{"formula": "Zn2GaO2N", "sg": "Cmc2_1", "xc": "r2SCAN+rVV10", "volumetric mass density [g/cc]": 5.88, "signed distance to the hull of all other phases (positive above) [meV per atom]": 18, "atomisation energy per atom [eV per atom]": 4.15}
{"formula": "Ta2CoSi2", "sg": "C2/m", "xc": "r2SCAN meta-GGA", "volumetric mass density [g/cc]": 11.37, "signed distance to the hull of all other phases (positive above) [meV per atom]": 37, "atomisation energy per atom [eV per atom]": 6.59, "D(EF) [per eV per atom]": 0.28}